Simulation summary

Q: What does r²SCAN give for BaSr2(BO3)2 (C2/m, monoclinic)?
A: The elastic constant C11 is 147 GPa, the elastic constant C12 is 23.9 GPa, the elastic constant C13 is 26.9 GPa, the elastic constant C22 is 157 GPa, the elastic constant C23 is 39.2 GPa and the elastic constant C33 is 45.0 GPa.